Computed values

At the r2SCAN level, Ba1 Ga6 Ir1 [P4/mmm] shows an average volume per atom of 20.0 A^3/atom.

At the MACE-MPA-0 (machine-learned potential) level, Br6 K2 Ta1 [Fm-3m] shows an incompressibility of 9 GPa.

According to PET-OMat-S (machine-learned potential), As4 Ge1 In2 Zn1 [I-42m] has a VRH shear modulus G of 29.70 GPa, a VRH-averaged elastic modulus E of 75.17 GPa, a C11 of 79.78 GPa, a C12 of 39.77 GPa, a C13 of 40.25 GPa and a C33 of 80.11 GPa.

At the BEEF-vdW level, 1T-silicon ditelluride shows an average volume per atom of 29.4 A^3/atom.